Calculated properties

TaCo3 (space group I4/mmm), (100) face, film thickness 3.6 Å / r2SCAN meta-GGA / magnetic moment per atom 1.1 Bohr magnetons per atom
CeTeCl (space group P4/nmm) / GAM / magnetic moment per atom 0.3 Bohr magnetons per atom
hexagonal perovskite RbCoCl3 (space group P63/mmc), (11-20) surface, 13.8 Å film / DFT (PBEsol) / magnetic moment per atom 0.6 Bohr magnetons per atom
MnAsSe4 (space group C2/m), sheet, 1 layer / rVV10 / magnetic moment per atom 0.4 Bohr magnetons per atom
Ru2CoNi (space group R-3m), (11-20) face, film thickness 3.9 Å / r2SCAN meta-GGA / magnetic moment per atom 1.1 Bohr magnetons per atom
BaNbRhO6 (space group P312), (11-20) face, film thickness 5.3 Å / DFT-LDA / magnetic moment per atom 0.0 Bohr magnetons per atom
WFeIr2 (space group I4/mmm), (100) face, film thickness 7.7 Å / mBEEF / magnetic moment per atom 0.6 Bohr magnetons per atom
V4FeGe3 (space group I4/mcm) / DFT (PBEsol) / magnetic moment per atom 0.2 Bohr magnetons per atom
HfV2SnS8 (space group Pm), 2D sheet, number of layers: 2 / HISS / magnetic moment per atom 0.2 Bohr magnetons per atom
FeCo5 (space group P4/mmm), (110) face, film thickness 6.9 Å / rev-vdW-DF2 / magnetic moment per atom 1.8 Bohr magnetons per atom
Sc3RuCo2Sn3 (space group P-62m) / DFT (PBEsol) / magnetic moment per atom 0.0 Bohr magnetons per atom
Nb2CrMn (space group Fm-3m), (110) face, film thickness 4.3 Å / MGGAC / magnetic moment per atom 1.0 Bohr magnetons per atom
Fe3SnGe, (10-11)-oriented slab, around 8 Å in thickness, indices relative to the ordered structure's axes, outermost Fe exchanged for Os / r2SCAN meta-GGA / magnetic moment per atom 1.2 Bohr magnetons per atom
MnCoSe2 (space group P-4m2) / rVV10+SOC (remark: doubtful) / magnetic moment per atom 0.4 Bohr magnetons per atom
Na3LiNpO5 (space group Cm) / HSE06 hybrid DFT / magnetic moment per atom 0.1 Bohr magnetons per atom
Cr3CoTe8 (space group C2/m) / HSE06 hybrid DFT / magnetic moment per atom 0.7 Bohr magnetons per atom
Fe4ZnGa (space group C2/m) / r²SCAN+SOC / magnetic moment per atom 1.6 Bohr magnetons per atom
CoPt2Cu (space group R3m) / DFT (PBEsol) / magnetic moment per atom 0.6 Bohr magnetons per atom
Mn4Fe2PtNi3 (space group P4mm) / DFT (PBEsol) / magnetic moment per atom 1.4 Bohr magnetons per atom
NbRu2Fe (space group P4/mmm), (110) face, film thickness 4.4 Å / DFT (PBEsol) / magnetic moment per atom 0.8 Bohr magnetons per atom
VPtSe3Te (space group Pm), 2D sheet, number of layers: 2 / optB86b-vdW / magnetic moment per atom 0.2 Bohr magnetons per atom
CeAl2Ge2 (space group P-3m1), (10-11) surface, 9.7 Å film / r2SCAN meta-GGA / magnetic moment per atom 0.3 Bohr magnetons per atom
CoPd, (0001)-oriented slab, ~8 Å slab cut parallel to the {111} planes of the cubic parent structure / DFT-LDA / magnetic moment per atom 1.0 Bohr magnetons per atom
Hf3VS4Se4 (space group Pm) / r²SCAN+D3(BJ) / magnetic moment per atom 0.1 Bohr magnetons per atom